DFT results

| Compound | Symmetry | Case | Method | Remark | Result |
|---|---|---|---|---|---|
| Ca3TiOS4 | P-1 | - | r2SCAN | - | density 2.73 g/cc; formation energy with respect to competing phases 67 meV/atom; cohesive energy of the solid 5.22 eV/atom |
| SrHfSnS5 | P212121 | - | r2SCAN | - | atomic volume 25.6 Å3/atom |
| LiCaFeN2 | P3m1 | (11-21) surface plane | r2SCAN | may be polar | surface energy 1.24 J/m^2 |
| Si3P4 | P-3m1 | - | r2SCAN+rVV10 | - | formation energy -0.14 eV/atom |